Crystal & Space group & Case & Functional & Remark & Result \\
\hline
O vacancy with added NH near the interface of amorphous Al2O3 on amorphous SiO2 & - & 1.2 angstroms inside the Al2O3 (amorphous) from interface 1 & HISS & one site in one model; a nearby site is lower; a lower state of another sort isn't counted; includes a wider rearrangement of the stack; a lower structure may be missing; the passivant doesn't stay bonded at the defect; not checked against measurements & reaction energy for passivation with N2 and H2 molecules as sources and sinks of atoms (negative if exothermic), E_F at mid-gap of amorphous Al2O3 -1.55 eV; E_pass for NH3 passivation with H2 evolution, negative if exothermic, E_F = midgap of amorphous Al2O3 -0.32 eV \\
loss of one Cl atom from adsorbed MoOCl3 to the surface, forming MoOCl2* and Cl*, on Si-terminated Mo5Si3(110) & - & - & harmonic transition-state theory on optB88-vdW//rev-vdW-DF2 & the same calculation in rev-vdW-DF2 missed its lab check on barriers; a bond is so stretched that an adsorbate may be little more than its pieces; the barrier may be too low, as DFT didn't follow the whole path & log₁₀ of the forward rate constant k_f (s⁻¹) at 200 °C 10.8; log₁₀ of the forward rate constant k_f (s⁻¹) at 300 °C 11.1; log₁₀ of the forward rate constant k_f (s⁻¹) at 400 °C 11.3 \\
4H-silicon carbide & - & pair made of a vanadium atom occupying a silicon lattice site and a hydrogen interstitial defect, 4H polytype, charge -1, spin 1/2, on the hexagonal site of Si, about Cs symmetry, nucleus: V with 1 H at 1.66 Å and 4 C at 1.97 to 2.07 Å, part of the defect and with the most spin & DD-PBE0 on HSE06 geometries & transition-metal guests' couplings missed their lab check; a mean over unlike nuclei or directions; the orbital term is left out, and may be large & A_iso(⁵¹V) -68.5 MHz; axial anisotropy (A_∥ − A_iso)/2 of the ⁵¹V hyperfine tensor -88.8 MHz \\
first transition state for acid hydrolysis with H3O⁺ of the Si-O bond between Si(OSiH3)F2 and OSiH3 in a SiO2 cluster model, in water & - & 6 further explicit waters, etchant at 1 mol/L, associative path; at this point: Si-O forms & ωB97M-V/SMD//B3LYP-D4 & - & Si-O Wiberg bond order (bond to the leaving group) 0.76; central Si atomic charge (IAO) 2.01 e; leaving O atom charge (IAO) -1.01 e; Si-O WBO (bond being formed) 0.21 \\
gaseous HiPr-fmd & - & name: N,N'-diisopropylformamidine & CCSD(T)//ωB97X-D3(BJ) & - & vertical ionisation energy (VIE) 8.28 eV; adiabatic ionisation energy 7.96 eV \\
bare Ag(111) & - & ordered monolayer of the thiol C11H25NS (R-SH → RS* + ½ H2, R = 11-aminoundecyl), 3.97 molecules per nm², 2 per cell & rev-vdW-DF2 & this kind of calculation missed its lab check; without the metal adatoms that real thiolates bind & film thickness from the topmost atom of the uncoated substrate to the topmost atom of the monolayer, ignoring hydrogen 12.3 Å \\
interstitial N2 in an amorphous In–Ga–Zn oxide with atomic ratio In:Ga:Zn = 3:1:1 & - & - & HISS & a learned potential made the glass; not checked against measurements; a lower hop is often missed; one hop doesn't show how mobile it is & standard deviation of the lowest single-hop N2 migration barrier over void-adjacent sites in charge state 0 0.81 eV \\
Si-site vacancy close to the interface of a HfO2/SiO2 bilayer on Si(110) & - & 4.4 Å into the Si from interface 4, the lower (110) face of Si against SiO2, at a site bonded to 4 Si & TASK & one site in one model; one charge is only metastable; the same calculation in HSE06 missed its lab check & (+2/+1) charge transition level above the Si VBM -0.61 eV \\
abstraction Zn(C2H5)2(g) + NH2(g) → Zn(CH3CH)(C2H5)(g) + NH3(g) & - & - & PBE0-D3(BJ)//ωB97X-D3(BJ) & - & H(products) − H(reactants) at 298 K -51.4 kJ mol⁻¹ \\
SiHCl3(g) + Si(CH3)3(N(CH3)2)(g) → SiHCl2N(CH3)2(g) + SiCl(CH3)3(g) & - & - & r2SCAN-D4//ωB97X-D3(BJ) & not checked against measurements; part of the path wasn't followed, so the barrier may be higher & enthalpy barrier at 298 K with respect to the free reactants on the singlet potential energy surface 88.7 kJ mol⁻¹ \\
vacant O site near the interface of orthorhombic-phase HfO2(100) on amorphous SiO2 & - & 4.6 Å deep in the a-SiO2 layer measured from interface 2, bonded to 2 Si & DFT-r2SCAN & one site in one model; a metastable level in HSE06; the same calculation in HSE06 missed its lab check & trap level E_t(+1/0) referenced to E_V of orthorhombic HfO2 0.05 eV \\
zinc-blende indium(III) phosphide & F-43m, no. 216 & pair made of a carbon atom occupying a phosphorus lattice site and a phosphorus-on-indium antisite defect (C_P–P_In), charge +1, atom: C with 1 P at 1.78 Å and 3 In at 2.36 Å, part of the defect & PBEsol ΔSCF on r2SCAN geometries & such values missed their lab check; one k-point can split like atoms by about 0.3 eV & C 1s XPS chemical shift vs. C on the P site (q = -1) 1.22 eV \\
amorphous In-Ga oxide (In:Ga = 1:2) & - & Ga atom (neighbours O at 1.79, 1.83 and 1.88 Å; H at 1.65 Å; nearest metal Ga at 2.96 Å; 1.65 Å from the defect) at an O vacancy holding two H (charge +2; as one H on metal and a hydroxyl; the missing O was bonded to 2 Ga; nearest metals Ga at 1.8 Å, Ga at 2.0 Å, Ga at 2.7 Å, In at 3.3 Å and In at 3.5 Å) & HSE06 ΔSCF on r2SCAN geometries & not checked against measurements; a learned potential made the glass; without the cell's charged background, about 0.2 eV higher per unit of positive charge & XPS chemical shift ΔE_b of the Ga 2p level relative to its mean in the defect-free film 0.58 eV \\
zinc-blende Si0.5Ge0.5 & - & pair made of a phosphorus atom occupying a germanium lattice site and a phosphorus atom occupying a silicon lattice site (P_Ge–P_Si), an ordered alloy, charge +1, spin 1/2, about C3v symmetry, nucleus: P with 3 Si at 2.30 Å, part of the defect, 2.68 Å from the atom with the most spin & DFT-HSE06 & - & ∫(ρ↑ − ρ↓) dV over the atom's Voronoi cell 0.292 electrons; integrated s spin density inside the atomic PAW sphere 0.042 electrons; p-orbital spin population in the atom's PAW sphere 0.146 electrons; integrated d spin density inside the atomic PAW sphere 0.003 electrons \\
MgO & Fm-3m & F on O's site next to F on O's site, charge +1, spin 1/2, about D2h symmetry, nucleus: Mg with 4 O at 2.02 to 2.09 Å, with the most spin, mean of 2 alike & DFT-HSE06 & this charge is never the stable one & ²⁵Mg quadrupolar coupling constant C_Q -5.20 MHz; EFG asymmetry parameter η 0.65; ∫(ρ↑ − ρ↓) dV over the atom's Voronoi cell 0.145 electrons; integrated s spin density inside the atomic PAW sphere 0.032 electrons; p-orbital spin population in the atom's PAW sphere 0.014 electrons; integrated d spin density inside the atomic PAW sphere 0.003 electrons \\
borophosphosilicate glass (Si28B6P4O75, B:P:Si = 3:2:14) & - & reaction B-O + CH3OH → B-OCH3 + H-O of one molecule with one B-O bond, at one B–O–Si linkage of 155° chosen for a low-energy product, scissile bond 1.35 Å, 3 O around the attacked B, 1 B and 1 Si around the leaving O & r2SCAN+rVV10 & the glass is a bond-switching model; other bonds change too & zero-point vibrational energy correction to the reaction energy (isolated molecule and bare glass as reactants) 0.07 eV \\
the transition state for diffusion of N into the Mo(111) surface & - & the most weakly bound atom of an adsorbed layer of 5.8 N atoms/nm² (3 per cell), with the others left on the surface, between its most stable site up to 2.15 Å deep and that 2.15 to 4.3 Å deep & rev-vdW-DF2 & - & maximum displacement of a substrate atom due to all N atoms in the supercell 0.45 Å; N-induced host strain energy (supercell total for all N atoms) 2.27 eV \\
amorphous multicomponent oxide with In, Ga and Zn cations in a mole ratio of 4:1:1 & - & O atom (neighbours In at 2.06 Å (which has 5 O), Zn at 2.13 Å (5 O), In at 2.15 Å (6 O), In at 2.29 Å (7 O)), sample 7, generated by quenching, no defect introduced, smeared by 1 eV, energy axis anchored to the peak position measured for ZnO & LAK with a full core hole on r2SCAN geometries & such values missed their lab check; a learned potential made the glass & O K-edge onset energy (σ = 0.25 Mb) 531.35 eV; center of mass of the O K-edge XAS spectrum between 528 and 548 eV 538.51 eV; E_peak (O K-edge XAS, peak 1 of 2) 533.7 eV; energy of the 2nd of 2 maxima in the oxygen K-edge X-ray absorption spectrum 538.4 eV \\
vacuum-separated Hf0.5Zr0.5O2 (111) slab containing 5 cation layers and constructed from the monoclinic structure (space group P21/c) & - & layered Hf/Zr ordering, 3 adsorbed HCl per face, 49 Å² surface cell & LDA on r2SCAN+rVV10 geometries & not checked against measurements & E_surf (mean of both faces, relative to the crystal and free HCl at 0 K) -0.17 J/m2; total energy referenced to the bulk monoclinic (P21/c) crystal and isolated HCl molecules at T = 0 K -53.6 meV per cation \\
the gas-phase dissociative ionization e⁻ + ZrF(NMe2)2 → ZrF(NMe2) + NMe2⁺ (rearranged) + 2 e⁻ & - & - & PBE0-D3(BJ)//ωB97X-D3(BJ) & not checked against measurements; a ground state's spin is unsure & 0 K thermochemical threshold energy 9.83 eV \\
Mo-for-Co substitution at the coincidence-site-lattice interface of CoSi2(111) (Si-terminated) and TaN(0001) (WC-type, N-terminated) & - & most stable site, solute coverage 1 atom per 0.86 nm², 7:12 coincidence cell, 10.9° rotation, TaN strained -2.2% and -2.2% & DFT-r2SCAN & an idealized interface, with no sites tried inside the TaN; a lower structure may exist; the clean interface may be only metastable & smallest Mo-N spacing around the Mo solute 2.07 Å; smallest Mo-Si spacing around the Mo solute 2.45 Å; net atomic charge of the Mo solute (Bader) 0.82 e; molybdenum solute atomic volume from Voronoi analysis 11.5 Å3 \\
polar orthorhombic (Pca21) HfO2 with N on 3.12% of the anion sites and compensating vacancies on 1.56% of the O sites & - & clamped to the polar phase's (111) plane at -2% biaxial strain, in its own lowest orientation, Hf32O61N2 cell & r2SCAN+rVV10 & not checked against measurements & computed energy gap (counting any defect levels) 3.84 eV \\
cleavage of SiH2Cl2* into SiHCl2* + H* on a NiSi2(111) slab terminated by Si and pre-covered by 1.7 PF3 per nm² & - & supercell area of 1.15 nm² & RPBE//rev-vdW-DF2 & not checked against measurements; an adsorbed state may be short-lived & ΔE_rxn (species adsorbed separately) -0.79 eV \\
hydrogen-terminated silicon (110) with one Si-H bond per top-layer atom & - & etch step (*Si)Si(OH)3 + H2O(g) → *SiH + Si(OH)4(g) (H2O breaking the last Si-Si back bond; once the site has reacted with 2 H2O), cell area 1.25 nm² & transition-state theory on HSE06-D3(BJ)//r2SCAN+rVV10 with a ωB97M-V cluster correction & r2SCAN+rVV10 missed its lab check on barriers & log10 of the elementary-step rate per free surface site in s⁻¹ from the gas at p = 1 Torr and T = 25 °C -11.8; log10 of the elementary-step rate per free surface site in s⁻¹ from the gas at p = 1 Torr and T = 250 °C -6.1; log10 of the elementary-step rate per free surface site in s⁻¹ from the gas at p = 1 Torr and T = 600 °C -3.0; base-10 logarithm of the first-order rate constant in s⁻¹ for reaction of the adsorbed reactant at 25 °C -8.1; base-10 logarithm of the first-order rate constant in s⁻¹ for reaction of the adsorbed reactant at 250 °C 0.4; base-10 logarithm of the first-order rate constant in s⁻¹ for reaction of the adsorbed reactant at 600 °C 4.8 \\
the aqueous cleavage of the Ge-Ge bond of GeH2(GeH3)-GeH3 (a cluster model of germanium) by F⁻ & - & 1 further explicit water, etchant at 1 mol/L, direct path with no adduct & ωB97M-V/C-PCM//B3LYP-D4 & this method missed its lab check; with so few waters the separated reactants lie too high, so the etchant seems too reactive & G_rel of the reactant complex (RC) at 25 °C, with the infinitely separated reactants set to zero 31.1 kJ mol⁻¹; Gibbs free energy of the intermediate (bond cleaved, new group on the central atom) relative to the separated reactants at 25 °C 100.6 kJ mol⁻¹; ΔG‡ of TS2 (Ge–O bond making with H transfer, 25 °C) measured from the separated reactants 112.3 kJ mol⁻¹; product-complex free energy at 25 °C, referenced to the free reactants 47.7 kJ mol⁻¹ \\
reaction AlCl3* → AlCl2* + Cl* on Al-terminated θ-CuAl2(001) precovered with 2.2 acac per nm² & - & 1.83 nm² cell, acac: acetylacetonate & rev-vdW-DF2 & this method missed its lab check on clean surfaces' barriers; the surface itself rearranges; the layer rearranges into a lower form than its reference; the saddle has no imaginary mode on a rigid slab; counts from the reactant's rearranged layer; the top may be too high, as its layer is in a higher form than the reactant's & activation energy from the adsorbed reactant 0.43 eV \\
orthorhombic antimony(III) sulfide & - & titanium interstitial defect (Ti_i) & r2SCAN+rVV10 with HSE06 band edges & a lower state may be missing; such peaks were too low in GaN & luminescence band maximum for radiative capture of a hole by the defect with charge +3 0.60 eV \\
the gas-phase oxidative addition NbHCp2 + N2H4 → NbH(NH2)2Cp2 & - & - & ωB97X-D3(BJ) & - & N···N separation in the product (cleaved bond) 2.60 Å; Mayer BO of the ruptured N-N bond at the product geometry 0.00; niobium–nitrogen separation, shorter new bond in the product 2.05 Å; niobium–nitrogen Mayer bond order, shorter new bond in the product 1.13; product Nb-N bond length, longer new bond 2.15 Å; MBO of the longer newly formed Nb–N bond in the product 0.96 \\
reaction Ru(dmpd)2* + H* → Ru(dmpd)* + Hdmpd* on Ru(0001) & - & Hdmpd: 2,4-dimethyl-1,3-pentadiene, dmpd: 2,4-dimethylpentadienyl & harmonic transition-state theory on r2SCAN+rVV10//rev-vdW-DF2 & the same calculation in rev-vdW-DF2 missed its lab check on barriers; the path may rise further; the barrier may be far too high, as the path may not begin at the reactant's lowest pose; only an estimate, as no saddle converged & log10(k_f/s⁻¹) at 200 °C, per site at unit coverages 5.9; log10(k_f/s⁻¹) at 300 °C, per site at unit coverages 6.9; log10(k_f/s⁻¹) at 400 °C, per site at unit coverages 7.7; log10 k_b (s⁻¹ per site, unit coverages) at 300 °C -16.2 \\
TiO2(001) (anatase, hydroxylated, terminal OH at 4.7 nm⁻²) & - & Cl atom (bonded to Hf) of intact adsorbed HfCl4, 0.78 nm⁻² coverage & HSE06 ΔSCF on r2SCAN+rVV10 geometries & its lab check passed, but had no case like this; the real surface's full reconstruction is left out & binding energy E_b of the chlorine 2p3/2 level with respect to the vacuum level of the surface without adsorbates (calibrated to one measured line) 204.22 eV \\
exchange reaction BCl2CH3(g) + Al(CH3)3(g) → BCl(CH3)2(g) + Al(CH3)2Cl(g) & - & - & transition-state theory with Eckart tunneling on ωB97M-V//ωB97X-D3(BJ) & not checked against measurements; overstated, as the saddle lies below the reactants & base-10 logarithm of the limiting high-pressure rate constant k_∞ in cm³ molecule⁻¹ s⁻¹ at 100 °C -14.7; base-10 logarithm of the limiting high-pressure rate constant k_∞ in cm³ molecule⁻¹ s⁻¹ at 200 °C -14.7; base-10 logarithm of the limiting high-pressure rate constant k_∞ in cm³ molecule⁻¹ s⁻¹ at 300 °C -14.6; base-10 logarithm of the limiting high-pressure rate constant k_∞ in cm³ molecule⁻¹ s⁻¹ at 400 °C -14.6 \\
(110) face of GaAs whose topmost Ga atoms each carry one OH and whose topmost As atoms each carry one H & - & band of the Ga-O stretch of OH bonded to Ga (5 modes per cell) at the reacting site before the step O-H* + MoO2Cl2 → O-MoO2Cl* + HCl, 1.4 nm² surface cell & rev-vdW-DF2 & - & mean bond distance of the stretching bonds 1.837 Å \\